Computed values

Formula & Case & Method & Remark & Result \\
\hline
Ta(110) with 7.3 F per nm² on its terrace & etch step *TaO + *F → TaOF(g) (the Ta is an adatom, and takes F from the terrace), 1.23 nm² cell & r2SCAN+rVV10 & - & Bader charge of the reacting F atom at the transition state -0.77 e \\
Co(0001) with a terrace F coverage of 1.2 nm⁻² & etch step *Co + *F → CoF(g) (the Co is an adatom, and takes F from the terrace), 0.84 nm² cell & r2SCAN+rVV10 & - & Bader charge of the reacting F atom at the transition state -0.75 e \\
ZrF₄ in amorphous form & ligand transfer F* + AlCl(CH3)2 → Cl* + AlF(CH3)2, which hands Cl to a top Zr atom (originally bonded to 6 F), 1.39 nm² cell & r2SCAN+rVV10 & one site of one small amorphous model & Bader charge of the reacting F atom at the transition state -0.86 e; Bader charge of the reacting Zr atom at the transition state 2.83 e; Bader charge of the reacting Al atom at the transition state 2.40 e; Bader charge of the reacting Cl atom at the transition state -0.62 e \\